DFT results

Pb3Ta2O8 (C2, no. 5) by DFT (PBEsol) => electron band mass 0.74 m_e
Cs2PtI6 (Fm-3m, no. 225) by DFT (PBEsol) => electron band mass 0.32 m_e
TiC2O6 (C2, no. 5) by DFT (PBEsol) (remark: doubtful) => electron band mass 3.95 m_e
Ca2Bi2Se5 (P-3m1, no. 164), on the lattice of Pb2Bi2Se5 by rev-vdW-DF2 => electron band mass 0.21 m_e